DFT results

Within HSE06 + SOC, hole-type charge carriers in SnAu₂S₃ (Cmc2₁) is found to have a maximum PF/τ at 300 K of 3.9 ×10¹⁰ W/(m K² s), a maximum PF/τ at 600 K of 11 ×10¹⁰ W/(m K² s) and a maximum PF/τ at 900 K of 18 ×10¹⁰ W/(m K² s).